1. C35H27N3O2 in C2, no. 5: r2SCAN+rVV10 m_h at 3° to [100] 3.5 m0, b-axis hole effective mass 10 m0, m* of holes at 3° from the normal to (001) 20 m0
2. cesium calcium bismuth chloride (CsCaBiCl6) in P312, no. 149: r2SCAN+rVV10 m*_DOS (electrons) 2.0 m0, effective density of states for electrons at T = 300 K 6.9e+19 cm^-3, energy separation to the next conduction band 0.28 eV, valence-band hole effective mass 16 m0, effective hole mass for density of states calculations 13 m0, effective density of states in the valence band at 300 K 1.2e+21 cm^-3
3. tantalum ruthenium germanide (Ta2Ru5Ge) in Pbam, no. 55: r2SCAN CIE 1976 lightness 78, a* value 0.00, yellowness (b*) -4, metric chroma C*_ab 4
4. VCrIr6 intermetallic in P-6m2, no. 187: r2SCAN electronic density of states N(E_F) with SO coupling 0.58 per eV per atom, atomization energy per atom with SOC 6.18 eV/atom